Calculated properties

m-ZrO₂, Pt(Zr) defect
functional: HSE
distance between Pt and its nearest neighbor O in the +2 charge state: 1.91 angstrom
platinum displacement from the lattice site in the +2 charge state: 0.08 angstrom
distance between Pt and its nearest neighbor O in the +1 charge state: 1.93 angstrom
platinum displacement from the lattice site in the +1 charge state: 0.33 angstrom
distance between Pt and its nearest neighbor O in the 0 charge state: 1.96 angstrom
platinum displacement from the lattice site in the 0 charge state: 0.30 angstrom

B-Ta₂O₅, Pt(Ta) defect
functional: HSE
distance between Pt and its nearest neighbor O in the +3 charge state: 1.83 angstrom
platinum displacement from the lattice site in the +3 charge state: 0.23 angstrom
distance between Pt and its nearest neighbor O in the +2 charge state: 1.91 angstrom
platinum displacement from the lattice site in the +2 charge state: 0.17 angstrom
distance between Pt and its nearest neighbor O in the 0 charge state: 1.89 angstrom
platinum displacement from the lattice site in the 0 charge state: 0.17 angstrom

bixbyite Y₂O₃, Ptᵢ defect
functional: HSE
distance between Pt and its nearest neighbor O in the +4 charge state: 2.05 angstrom
distance between Pt and its nearest neighbor O in the +3 charge state: 2.06 angstrom
distance between Pt and its nearest neighbor O in the +2 charge state: 2.06 angstrom
distance between Pt and its nearest neighbor O in the 0 charge state: 1.95 angstrom
distance between Pt and its nearest neighbor O in the -2 charge state: 2.51 angstrom
distance between Pt and its nearest neighbor Y in the -3 charge state: 2.48 angstrom

rutile SnO₂, Ptᵢ defect
functional: DD-RSH-CAM
distance between Pt and its nearest neighbor O in the +4 charge state: 1.95 angstrom
distance between Pt and its nearest neighbor O in the +3 charge state: 1.96 angstrom
distance between Pt and its nearest neighbor O in the +2 charge state: 1.96 angstrom

alpha-SnO in P4/nmm, #129, Pt(Sn) defect
functional: DD-RSH-CAM
distance between Pt and its nearest neighbor O in the 0 charge state: 2.00 angstrom
platinum displacement from the lattice site in the 0 charge state: 0.93 angstrom

wurtzite ZnO in P63mc, interstitial Pt
functional: HSE
remark: this charge state isn't settled
distance between Pt and its nearest neighbor O in the +4 charge state: 2.03 angstrom
distance between Pt and its nearest neighbor O in the +2 charge state: 2.02 angstrom

bixbyite In₂O₃, Ptᵢ defect
functional: r²SCAN
distance between Pt and its nearest neighbor O in the +4 charge state: 2.06 angstrom
distance between Pt and its nearest neighbor O in the +3 charge state: 2.08 angstrom
distance between Pt and its nearest neighbor O in the +2 charge state: 1.98 angstrom

rutile TiO2 in P42/mnm, Pt on Ti's site
functional: r²SCAN
distance between Pt and its nearest neighbor O in the -1 charge state: 2.02 angstrom
platinum displacement from the lattice site in the -1 charge state: 0.00 angstrom
distance between Pt and its nearest neighbor O in the -2 charge state: 2.03 angstrom
platinum displacement from the lattice site in the -2 charge state: 0.01 angstrom